Computed values

CaIr2In7 (I4/mmm) by PBEsol → stiffness matrix element C33 100.4 GPa, stiffness matrix element C44 30.38 GPa, Poisson's ratio (Voigt–Reuss–Hill average) 0.325, longitudinal wave velocity of the polycrystalline aggregate 3.597 km/s, isotropic aggregate V_S 1.830 km/s, Debye characteristic temperature from elastic data 216.9 K
Pd₃Ta (P6₃/mmc, #194) by PBEsol → stiffness matrix element C33 400.3 GPa, stiffness matrix element C44 70.08 GPa, Poisson's ratio (Voigt–Reuss–Hill average) 0.317, longitudinal wave velocity of the polycrystalline aggregate 5.151 km/s, isotropic aggregate V_S 2.668 km/s, Debye characteristic temperature from elastic data 360.9 K
BaCdOS (P63mc) by PBEsol → stiffness matrix element C33 64.53 GPa, stiffness matrix element C44 24.44 GPa, Poisson's ratio (Voigt–Reuss–Hill average) 0.328, longitudinal wave velocity of the polycrystalline aggregate 4.010 km/s, isotropic aggregate V_S 2.030 km/s, Debye characteristic temperature from elastic data 237.9 K
BaCo6As4 (I4/mmm) by PBEsol → stiffness matrix element C33 156.5 GPa, stiffness matrix element C44 67.47 GPa, Poisson's ratio (Voigt–Reuss–Hill average) 0.276, longitudinal wave velocity of the polycrystalline aggregate 5.178 km/s, isotropic aggregate V_S 2.882 km/s, Debye characteristic temperature from elastic data 385.7 K